Crystal, System, Method, Remark, "Energy of the reaction's starting structure, taking the isolated uncharged passivated site plus H₂S in vacuum as zero [eV]", "Energy at the top of the reaction barrier, taking the isolated uncharged passivated site plus H₂S in vacuum as zero [eV]"
"near-interface dangling-bond defect on a Si atom bonded to three O atoms, in SiO₂ on the polar (0001)/(000-1) surfaces of 4H-SiC", "4.6 Å into the amorphous SiO2 from interface 1, the Si face, (0001), of 4H-SiC against SiO2, total charge 0, reaction: Si-H + H2S → Si-SH + H2", RPBE, one path at one site in one model; an end point may not be fully relaxed; not checked against measurements, 1.15, 2.83